Ca4Al2Si2O11 in C2, Li on Ca's site, site 2a at 0 0 0 | DFT-HSE06 (remark: further charges may be stable) | trap level Et − Ev (0/-) 0.81 eV | trap depth Ec − Et (0/-) 5.76 eV
SrGe2F6(110) in C2/m, monoclinic, top layer F, then Sr, from the bulk band edges | DFT-HSE06 | ionisation energy 6.19 eV
YRh2Ge2 in I4/mmm, (103) surface, ending in Rh over Ge | DFT-r2SCAN | outward displacement of the outermost Rh atoms relative to the slab centre -0.37 angstrom
Mo4TaS10(010) in P1, triclinic, top layer 5 S, then TaMo4 | r2SCAN+rVV10 | work function 6.12 eV
BaMo0.75Sn0.25O3 in P4/mmm, tetragonal, randomly substituted solid solution | r2SCAN+U | formation energy per atom -2.61 eV/atom
MoAl2O6 in P42/mnm, tetragonal, interstitial hydrogen atom | r2SCAN with HSE06 band edges (remark: further charges may be stable) | trap level Et − Ev (+/0) 1.75 eV | trap depth Ec − Et (+/0) 0.46 eV
Pb0.933Cd0.067S in Fm-3m, cubic, randomly substituted solid solution | r2SCAN+rVV10 | atomic volume 25.8 Å³ per atom
L12 Pt3Cr(100) in Pm-3m, cubic, top layer CrPt, then 2 Pt and CrPt | DFT-r2SCAN | work function 4.88 eV
HZO in Pc, monoclinic, vacancy-vacancy pair (V_Hf–V_O), modeled as an ordered alloy | DFT-HSE06 (remark: the host may rearrange around v_Hf–v_O(+2); a lower state of v_Hf–v_O(+2) may be missing; shallow levels aren't counted) | maximum stable charge 2 e
Cd4OS3 in Pmn21, orthorhombic, fluorine replacing oxygen | DD-RSH-CAM | trap level Et − Ev (+/0) 2.31 eV | trap depth Ec − Et (+/0) 0.02 eV
magnesite (MgCO3) in R-3c, O vacancy, in the growth that favours it most | r2SCAN with HSE06 band edges | formation energy ΔEf with the Fermi level at the center of the bandgap 2.71 eV
B4 zinc oxide, zinc-site vacancy | DFT-HSE06 | trap level Et − Ev (+/0) 0.34 eV | trap depth Ec − Et (+/0) 2.19 eV | trap level Et − Ev (0/-) 0.74 eV | trap depth Ec − Et (0/-) 1.79 eV | trap level Et − Ev (-/2-) 1.09 eV | trap depth Ec − Et (-/2-) 1.44 eV